Simulation summary

amorphous ternary oxide containing indium and zinc in a mole ratio of 2 to 1, In atom (bonded to 5 O; 3.60 Å from the defect) at an O vacancy (charge 0; the missing O was bonded to 3 In; nearest metals In at 1.6 Å, In at 2.0 Å, In at 2.3 Å, In at 3.6 Å and In at 3.6 Å); r2SCAN meta-GGA (remark: not checked against measurements; a learned potential made the glass; it may ionize in a larger cell; with the core hole its sign may differ); initial-state contribution to the In 1s binding energy shift from the average over In atoms in the defect-free film 0.34 eV; In 1s binding energy shift in the initial-state approximation, relative to the same atom without the defect 0.03 eV
the reaction Ti(CH3)Cl3* → Ti(CH2)Cl3* + H* on Al-terminated γ-TiAl(110); harmonic transition-state theory on optB88-vdW//rev-vdW-DF2 (remark: the same calculation in rev-vdW-DF2 missed its lab check on barriers); log10 k_fwd (s⁻¹) at 200 °C -0.4; log10 k_fwd (s⁻¹) at 300 °C 1.9; log10 k_fwd (s⁻¹) at 400 °C 3.6; log10 of the reverse rate coefficient in s⁻¹ per surface site at 300 °C, for unit coverages of the reacting species 1.5; log10 of the reactive sticking coefficient at 300 °C 0.0
amorphous InGaZnO4 (cooled at 270 K/ps), O atom (neighbours Ga at 1.82 Å (which has 4 O), Ga at 1.86 Å (4 O), Zn at 1.98 Å (5 O); 3.28 Å from the defect) at an O vacancy (charge 0; the missing O was bonded to 2 In and 2 Zn; nearest metals In at 1.4 Å, Zn at 2.0 Å, Zn at 2.0 Å, Zn at 3.3 Å and Ga at 3.3 Å); r2SCAN meta-GGA (remark: such values missed their lab check; a learned potential made the glass; the structure isn't a minimum in HSE06; includes a lasting rearrangement of the glass); ¹⁷O quadrupole coupling constant (C_Q) 4.53 MHz; electric-field-gradient (EFG) asymmetry η 0.68
second intermediate in the aqueous cleavage of the Ge-H bond of Ge(OH)3-H by F⁻, 3 further explicit waters, etchant at 1 mol/L, associative path; at this point: with the bond broken and a new group on the center; ωB97M-V/SMD//B3LYP-D4; IAO net charge q(Ge) of the central atom 1.81 e; charge of the departing H atom in the intrinsic atomic orbital basis -0.51 e; Ge–F Wiberg index for the newly created bond 0.60
PBr2⁻ formation by electron attachment to gas-phase PBr3 with loss of a neutral bromine atom; PBE0-D3(BJ)//ωB97X-D3(BJ) (remark: not checked against measurements); thermochemical threshold at 0 K 0.88 eV
NH3 on the Si(100)-(2×1):H surface, one H on every dimer atom, molecular adsorption, coverage 0.85 nm⁻²; ωB97M-V//r2SCAN+rVV10 (remark: not checked against measurements); adsorption energy, defined as E(adsorbate/surface) − E(surface) − E(free adsorbate) -0.31 eV
one F atom on free-standing graphene with a six-atom hole (one ring) whose 6 rim atoms each carry one H; r2SCAN+rVV10 (remark: r2SCAN+rVV10 missed the one such barrier measured; the top is no saddle, but the path's highest minimum; only between two bound sites, not for getting free); penetration barrier through the sheet from the landing site 0.00 eV
4H-SiC (P63mc), O on C's site next to a vacancy of C, 4H polytype, charge -1, spin 1/2, on the hexagonal site of C and the quasi-cubic site of C, about Cs symmetry, nucleus: O with 3 Si at 1.81 to 1.85 Å, part of the defect, 2.83 Å from the atom with the most spin; HSE06 hybrid DFT; ¹⁷O HFC principal value A_ii (lowest in magnitude) -71.3 MHz; intermediate-magnitude principal value of the ¹⁷O hyperfine tensor -71.6 MHz; ¹⁷O principal hyperfine coupling constant (largest in magnitude) -75.9 MHz; core-polarisation term of the isotropic ¹⁷O HFCC -0.39 MHz
bilayer of GaSe-type In2SSe (S-In-In-Se from the bottom) on InSe sliding from AbbA BccB to AbbA CaaC stacking, anion positions in capital letters, lowest plane first, strained to remove the lattice mismatch; r2SCAN+rVV10 (remark: not checked against measurements); interlayer binding energy (in AbbA BccB stacking) 14.94 meV/Å²; sliding barrier (out of AbbA BccB stacking) 20.34 meV per unit cell; sliding barrier per area (out of AbbA BccB stacking) 1.493 meV/Å²; sliding barrier (out of AbbA CaaC stacking) 19.97 meV per unit cell; peak interlayer shear stress (out of AbbA BccB stacking) 330 MPa
wurtzite gallium nitride (P6_3mc, No. 186), O_N-V_N associate, most stable geometry for each charge state; HSE06 hybrid DFT (remark: the pair may not be bound; not checked against measurements); relaxation volume at charge +2, Fermi level at the top of the valence band 0.8 Å3; relaxation volume for q = +2, E_F at the CBM 13.0 Å3; strain derivative of the defect formation energy, dE_f/dε, for biaxial tension in the (001) plane, q = +2, E_F at the VBM -63 meV/%; strain derivative of the defect formation energy for uniaxial stress along [100] (tensile strain positive), charge state +2, E_F at the VBM, minimum over defect orientations -30 meV/%; strain coefficient of the formation energy (tension positive) for uniaxial loading along [100] with free lateral relaxation, most positive over orientations, charge +2, Fermi level at E_V -7 meV/%
AlH2(CH2CHCH2)* → AlH(CH2CHCH2)* + H* on Al/Co-terminated CoAl(110); harmonic transition-state theory on RPBE//rev-vdW-DF2; log10 k_fwd (s⁻¹) at 200 °C 9.1; log10 k_fwd (s⁻¹) at 300 °C 9.5; log10 k_fwd (s⁻¹) at 400 °C 9.7; log10 of the reverse rate coefficient in s⁻¹ per surface site at 300 °C, for unit coverages of the reacting species 13.1; log10 of the reactive sticking coefficient at 300 °C 0.0
CsCl-type IrAl(110) with a thin melt-quenched Ta overlayer, 26×10¹⁸ atoms/m² layer, arithmetic mean of 2 samples, lateral supercell area 101 Å²; PBEsol with spin–orbit coupling + Boltzmann transport (remark: the same calculation in r2SCAN missed its lab check on pure metals; a learned potential made the layer; so thin a layer can crystallize, which makes the result depend on the cell; a wider cell would probably scatter more); complement of the specularity parameter, 1 - p (0 for specular scattering) 0.424; thickness-normalized surface resistivity contribution, Δρ·t per surface, thick film, current-direction average 18.41 μΩ cm nm; excess resistivity × film thickness per surface, thick-film limit, for current flow along [001] 16.63 μΩ cm nm; excess resistivity × film thickness per surface, thick-film limit, for current flow along [1-10] 20.12 μΩ cm nm
bare TiN(100), F atom (bonded to Ti of the surface; one of 3 alike) of reacted NF3 (split into N (on N and Ti) and 3 × F (on Ti)), coverage 0.86 per nm²; r2SCAN on r2SCAN+rVV10 geometries (remark: other products may be lower); ground-state QTAIM charge of F -0.66 e; atoms-in-molecules (AIM) charge on F with the core vacancy present and its charge counted 0.01 e; adsorbate Bader electron gain in the core-hole state (overstates charge transfer) 0.40; range of initial-state F 1s core-level shifts among like atoms (max − min) 0.11 eV
orthorhombic (Pca2_1) Hf0.5Zr0.5O2(001) ferroelectric capacitor with W(110) electrodes at zero bias, 8 cation planes thick, ordered alloy, bcc W strained to fit the film, abrupt single-domain model, polarization counted from cubic fluorite, with Ti in place of all the outermost cations at its top interface; RPBE on r2SCAN+rVV10 geometries (remark: not checked against measurements); Φ_Bn(P↑) − Φ_Bn(P↓), averaged over both interfaces -0.06 eV; energy difference between polarization states (up minus down) -0.38 J m-2
amorphous SiO2 with 4.1 OH per nm², C atom (in C11H24N3Zr; bonded to 3 H and N; C-N 1.47 Å; one of 4 alike) of reacted ZrCp(NMe2)3 (turned into C11H24N3Zr (with H from the slab, on O)), coverage 0.69 per nm²; r2SCAN ΔSCF on r2SCAN+rVV10 geometries (remark: not checked against measurements; one small patch, and a learned potential made the glass; the surface is metastable, as it has a lower form; other products may be lower); shift in C 1s binding energy from that of C bonded to 3 H and N in tris(dimethylamido)cyclopentadienylzirconium vapour -0.11 eV; initial-state part of the C 1s shift (relative to C bonded to 3 H and N in gaseous ZrCp(NMe2)3) 0.55 eV; final-state (screening) part of the C 1s shift (relative to C bonded to 3 H and N in gaseous ZrCp(NMe2)3) -0.66 eV
aqueous cleavage of the In-O bond of [In(OH)3-OSi(OH)3]⁻ (a cluster model of a silicate of In) by H2O2 (keeping its O-O bond), 3 additional explicit waters, etchant concentration 1 mol/L, via initial coordination of the entering group to the metal; PBE0-D3(BJ)/SMD//B3LYP-D4 (remark: this method missed its lab check; includes the metal's uptake of water; the metal may hold too few waters; forms with a further bridge, which can be much lower, were left out); ΔG(separated reactants → product complex) at 25 °C 3.7 kJ/mol
alpha-alumina (R-3c, No. 167), Rh_i defect, N↑ − N↓ equivalent to 0 μB at q = +3 and 1 μB at q = +2, higher-lying local minimum at q = +2; HSE06 hybrid DFT (remark: such values missed their lab check); Franck–Condon energy E_FC in final charge state +3, from the ground-state geometry of initial charge state +2 1.56 eV; Huang–Rhys factor on the q = +3 potential energy surface, starting from the q = +2 structure 20; effective phonon energy at charge +3, +3/+2 configuration coordinate 70 meV; Franck–Condon energy E_FC in final charge state +2, from the ground-state geometry of initial charge state +3 1.63 eV; Huang–Rhys factor on the q = +2 potential energy surface, starting from the q = +3 structure 23; effective phonon energy at charge +2, +3/+2 configuration coordinate 66 meV
Ir(C2H4)2(acac) adsorbed on Ir(111), acac: acetylacetonate; r2SCAN+rVV10//rev-vdW-DF2 (remark: the same calculation in rev-vdW-DF2 missed its lab check); energy of adsorption (negative = exothermic) -3.06 eV; formation energy referenced to solid Ir and gas-phase CH4, H2O and H2 8.57 eV
H2O* -> OH* + H* on RhSi(011) with the MnP structure, Si-terminated, in the b < a < c setting; optB88-vdW//rev-vdW-DF2 (remark: the same calculation in rev-vdW-DF2 missed its lab check); E_a from the adsorbed reactant 0.32 eV; transition-state energy relative to the gas-phase reactant -0.31 eV
V_O in a-In-Ga-Zn-O (In:Ga:Zn = 5:1:3), S3 (168-atom structural model); r2SCAN meta-GGA (remark: a learned potential made the glass; not checked against measurements); effective long-range hopping barrier with the deepest site as energy zero, charge +2 1.62 eV
Ni_i in amorphous SiO2, E_F at midgap; r2SCAN+rVV10 on r2SCAN geometries (remark: not checked against measurements; a learned potential made the glass); preferred charge state 1 e
phenol adsorbed on bare NiSi(010), in the setting Pnma, whose b is the shortest axis, molecular adsorption, coverage 0.89 nm⁻²; r2SCAN+rVV10 (remark: the thin slab distorts; the surface is metastable, as it has a lower form); E_def,surf 0.44 eV; ΔE_def of the adsorbate 2.76 eV; interaction energy of the strained adsorbate and surface in the distortion/interaction analysis -4.97 eV; nonlocal dispersion component of E_ads -0.62 eV
CaF2 (Fm-3m), La on Ca's site, in its lowest form at each charge; DD-r2SCAN (remark: not checked against measurements); relaxation volume at charge +1, Fermi level at the top of the valence band 10.5 Å3; relaxation volume for q = +1, E_F at the CBM 21.8 Å3; strain derivative of the defect formation energy, dE_f/dε, for biaxial tension in the (001) plane, q = +1, E_F at the VBM -89 meV/%; dE_f/dε (uniaxial stress ∥ [110], tensile ε > 0, q = +1, E_F = E_VBM) -25 meV/%
free-standing (110) film of 10 cation layers cut from zinc blende (F-43m) AlN, indices based on a 4.4 × 4.4 × 4.4 Å unit cell, 2×2 supercell, coverage of 3 H2O per 54 Å² on each side; r2SCAN+rVV10 (remark: not checked against measurements); ⟨d_bond⟩ in cation layer 1 from the surface (both faces averaged) 1.857 Å; ⟨d_bond⟩ in cation layer 2 from the surface (both faces averaged) 1.865 Å; ⟨d_bond⟩ in cation layer 3 from the surface (both faces averaged) 1.894 Å; ⟨d_bond⟩ in cation layer 4 from the surface (both faces averaged) 1.889 Å; ⟨d_bond⟩ in cation layer 5 from the surface (both faces averaged) 1.889 Å
ZrSiO4 (I41/amd), Er on Zr's site; DD-RSH-CAM (remark: a lower state may be missing; a charge may not be stable; this method missed its lab check on levels); zero-phonon line for electron capture in charge state 0 6.55 eV; relaxation energy E_rel (electron capture, initial charge 0) 1.51 eV; mean phonon energy of the q → q − 1 electron-capture transition with q = 0 77 meV; lower limit of the Huang-Rhys parameter for electron capture at q = 0 19.6; classical electron capture barrier ΔE_b (initial charge 0) 4.22 eV; peak emission energy E_em for electron capture at charge 0 (if radiative) 5.04 eV
amorphous ternary oxide containing indium and gallium in a mole ratio of 2 to 1, O atom (bonded to 3 In at 2.02 to 2.14 Å), sample 2, generated by quenching, no defect introduced; r2SCAN with semicore states (remark: such values missed their lab check; a learned potential made the glass); ¹⁷O quadrupole coupling constant (C_Q) 6.21 MHz
[Ni(H2O)6]²⁺(aq) ⇌ [Ni(OH)(H2O)5]⁺(aq) + H⁺(aq); ωB97M-V/SMD//B3LYP-D4 with 12 explicit outer waters (remark: this method missed its lab check; the method's mean absolute error on like measurements is 1.6 log units); dissociation constant (pKa, 25 °C) 7.5; standard Gibbs free energy of reaction at 25 °C 42.9 kJ/mol
bcc tantalum (11-1)/(-1-15) grain boundary (Σ3, asymmetric tilt about [1-10]); r2SCAN meta-GGA (remark: this method missed its lab check); grain boundary energy 0.59 J m-2; interface excess volume per area 0.05 Å
2H-WS2 (P63/mmc) with As on 6.25% of the S sites (2.3×10²¹ cm⁻³), bulk layered crystal, periodic array of neutral dopants, at the undoped r2SCAN+rVV10 lattice, no spin-orbit coupling; HSE06 on r2SCAN+rVV10 geometries (remark: this method missed its lab check); computed change in E_g on adding as many holes to the undoped host in jellium -0.065 eV; hole effective mass from the plasma frequency (undoped host in jellium, same p) 0.759 m_0; unscreened plasma energy of the pristine host with as many holes and a uniform compensating background charge 2.04 eV
Mn at the Σ3 (110) twist grain boundary in bcc Mo, one solute atom per 0.84 nm²; RPBE (remark: the same calculation in r2SCAN missed its lab check); segregation energy at the preferred site with respect to the substitutional position in bulk Mo (negative = exothermic) -0.10 eV
hydroxylated monoclinic ZrO2(-111) surface (4.5 bridging OH/nm²), C atom (in C7H11HfN; bonded to 3 H and N; one of 2 alike) of the adsorbed product of the step O-H* + O-Hf(C5H5)(NMe2)2* → (O)2Hf(C5H5)(NMe2)* + HNMe2 (earlier: HfCp(NMe2)3 binds at O-H and loses NMe2 as HNMe2), coverage = 0.75/nm2; PBEsol ΔSCF on r2SCAN+rVV10 geometries (remark: its lab check passed, but had no case like this; the product may have lower forms); binding energy E_b of the carbon 1s level with respect to the vacuum level of the surface without adsorbates (calibrated to one measured line) 290.18 eV
two-atom system of uncharged He and Lu in free space, lowest potential curve found, separated-atom asymptote set to zero; scalar-relativistic LDA (remark: not checked against measurements); interatomic potential at 1.4 Å 3.880 eV; interatomic potential at 1.5 Å 2.486 eV; interatomic potential at 1.6 Å 1.597 eV; interatomic potential at 1.8 Å 0.689 eV; interatomic potential at 2 Å 0.338 eV; interatomic potential at 2.2 Å 0.190 eV